tetragonal LaScO₂S (P4mm) / PET-OMat-S (machine-learned potential) (remark: without LO-TO splitting) / highest Γ-point phonon frequency 474 1/cm
rhombohedral ordered In₀.₆Al₀.₄P₀.₄Sb₀.₆ (R3m), uniaxially strained by -1.5% along [11̄00] / PET-OMat-S (machine-learned potential) (remark: without LO-TO splitting) / highest Γ-point phonon frequency 398 1/cm
tetragonal Zr₂GaSb₃ (P4̄m2) / r2SCAN meta-GGA (remark: without LO-TO splitting) / highest Γ-point phonon frequency 200 1/cm
trigonal RbCdBiI₆ (P312), under 4.5 GPa pressure / r2SCAN meta-GGA (remark: without LO-TO splitting) / highest Γ-point phonon frequency 149 1/cm
KGaSi (P63/mmc) / BEEF-vdW (remark: without LO-TO splitting) / highest Γ-point phonon frequency 358 1/cm
hexagonal titanium monoselenide (TiSe) (P6₃/mmc), uniaxially strained by +0.5% along [0001] / DFT-LDA (remark: without LO-TO splitting) / highest Γ-point phonon frequency 279 1/cm
hexagonal KGdPo₂ (P6₃/mmc) / r2SCAN meta-GGA (remark: without LO-TO splitting) / highest Γ-point phonon frequency 142 1/cm
orthorhombic Ti₂VSi₃ (Amm2), under 8 GPa pressure / GGA-PBEsol (remark: without LO-TO splitting) / highest Γ-point phonon frequency 438 1/cm
cubic Fr₂PdH₆ (Fm3̄m), under 2 GPa pressure / r2SCAN meta-GGA (remark: without LO-TO splitting) / highest Γ-point phonon frequency 1985 1/cm
hcp iron (P6₃/mmc) / PET-OMAD-S (machine-learned potential) (remark: without LO-TO splitting) / highest Γ-point phonon frequency 295 1/cm
MoPt3 (Pmmn), -1.6% biaxial strain in the (100) plane / PET-OMat-S (machine-learned potential) (remark: without LO-TO splitting) / highest Γ-point phonon frequency 209 1/cm
Cd4HgS4Te (Imm2), -1% biaxial strain in the (001) plane / Stillinger-Weber (force field) (remark: without LO-TO splitting) / highest Γ-point phonon frequency 377 1/cm
full-Heusler MnRh₂Sn / r2SCAN meta-GGA (remark: without LO-TO splitting) / highest Γ-point phonon frequency 215 1/cm
rhombohedral KNa₂Au₃BiSb (R3m) / WC (remark: without LO-TO splitting) / highest Γ-point phonon frequency 196 1/cm
orthorhombic Rb₂SiP₂ (Ibam) / MACE-MPA-0 (machine-learned potential) (remark: without LO-TO splitting) / highest Γ-point phonon frequency 423 1/cm
NaCdP (P63/mmc) / vdW-DF3-opt1 (remark: without LO-TO splitting) / highest Γ-point phonon frequency 282 1/cm
Cd4ZnGa (P4/mmm) / SevenNet-0 (machine-learned potential) (remark: without LO-TO splitting) / highest Γ-point phonon frequency 127 1/cm
monoclinic ScLu₂AlO₆ (C2/m) / MACE-MPA-0+D3(BJ) (machine-learned potential) (remark: without LO-TO splitting) / highest Γ-point phonon frequency 714 1/cm
Na2SiS3 (Cmc21) / r2SCAN+D3(BJ)-ATM (remark: without LO-TO splitting) / highest Γ-point phonon frequency 584 1/cm
orthorhombic HgBe₃S₂Se₂ (Pmm2) / r2SCAN meta-GGA (remark: without LO-TO splitting) / highest Γ-point phonon frequency 597 1/cm
MgCdZn3Se5 (Imm2) / GGA-PBEsol (remark: without LO-TO splitting) / highest Γ-point phonon frequency 325 1/cm
tetragonal ordered Fe₃Sn₀.₅Si₀.₅ (P4/mmm) / r2SCAN meta-GGA (remark: doubtful: it relaxed to a cell whose proportions differ from the given one's by over 8%; without LO-TO splitting) / highest Γ-point phonon frequency 336 1/cm
YLuPAsO8 (I-4m2), on the lattice of YLuVAsO8 / r2SCAN meta-GGA (remark: without LO-TO splitting) / highest Γ-point phonon frequency 1009 1/cm
trigonal YAgSe₂ (P3m1) / r2SCAN meta-GGA (remark: without LO-TO splitting) / highest Γ-point phonon frequency 210 1/cm
monoclinic BaPdO₃ (C2/m) / r2SCAN+D3(BJ)-ATM (remark: without LO-TO splitting) / highest Γ-point phonon frequency 599 1/cm
TiPt5P (P4/mmm) / PET-OMat-S (machine-learned potential) (remark: without LO-TO splitting) / highest Γ-point phonon frequency 325 1/cm
rhombohedral LiAlSn₂O₆ (R3) / GGA-PBEsol (remark: without LO-TO splitting) / highest Γ-point phonon frequency 690 1/cm
RaCaPd2O6 (P3m1) / r2SCAN meta-GGA (remark: without LO-TO splitting) / highest Γ-point phonon frequency 633 1/cm
tetragonal W₃Fe₅ (P4/mmm) / MACE-MPA-0 (machine-learned potential) (remark: without LO-TO splitting) / highest Γ-point phonon frequency 205 1/cm
tetragonal TaCu₃ (I4/mmm), at the lattice parameters of TaNi₃ / GGA-PBEsol (remark: without LO-TO splitting) / highest Γ-point phonon frequency 269 1/cm
rhombohedral Ag₃TaS₃Se (R3m) / r2SCAN meta-GGA (remark: without LO-TO splitting) / highest Γ-point phonon frequency 396 1/cm
LiThNS (R-3m) / r2SCAN meta-GGA (remark: without LO-TO splitting) / highest Γ-point phonon frequency 571 1/cm